Formula & Symmetry & Case & Method & Remark & Surface energy [J/m²] \\
\hline
MgNiMn3O8 & R-3m & (0001) surface & r2SCAN+U & may be polar & 1.4 \\